DFT results

monoclinic Ag3 Hg2 In1 in P2/c by r²SCAN -> bulk modulus B 73 GPa
Zr6C5N in C2/m by r²SCAN -> bulk modulus B 237 GPa
orthorhombic Al1 C1 N1 Si1 in Pmn21 by r²SCAN -> bulk modulus B 218 GPa
Dy2CdTe4 in Fd-3m by r²SCAN+rVV10 -> bulk modulus B 47 GPa
Ca3Mg2Al4Si4As2 in C2/m by r²SCAN -> bulk modulus B 61 GPa
orthorhombic Fe2 Ge1 O5 in Imm2 by r²SCAN+U -> bulk modulus B 133 GPa
tetragonal Co1 O4 Ta1 in P-421m by r²SCAN -> bulk modulus B 249 GPa
trigonal Al1 O6 P1 Sn1 in P312 by r²SCAN -> bulk modulus B 246 GPa
trigonal Al4 C3 Lu1 N1 in P3m1 by r²SCAN -> bulk modulus B 171 GPa
NbCuSi in Pnma by r²SCAN -> bulk modulus B 194 GPa
orthorhombic Cu1 La1 O3 in Cmme by r²SCAN+U -> bulk modulus B 122 GPa
rhombohedral Br4 Ga2 Mg2 Se1 Te1 in R3m by r²SCAN+rVV10 -> bulk modulus B 24 GPa
cubic lithium hydride in Fm-3m by r²SCAN+rVV10 -> bulk modulus B 37 GPa; vs measured: bulk modulus 31.95 GPa (single crystal, 298 K, natural Li isotopes, adiabatic)
half-Heusler TiCoAs in F-43m by r²SCAN -> bulk modulus B 177 GPa
rhombohedral Lu5 N4 Y1 in R-3m by r²SCAN -> bulk modulus B 113 GPa
cubic Hf1 N8 Ta1 Zr6 in Fm-3m by PBEsol -> bulk modulus B 283 GPa